Calculated properties

ωB97M-V//ωB97X-D3(BJ) predicts that gaseous AsCl2(OiPr) (name: dichloro(isopropoxy)arsine) has a As 4p share of the extra electron's orbital in the relaxed anion of 73 %, a Cl 3p share of the extra electron's orbital in the relaxed anion of 18 %, a O 2p share of the extra electron's orbital in the relaxed anion of 5 % and a root-mean-square radius of the extra electron's orbital in the relaxed anion of 1.8 Å.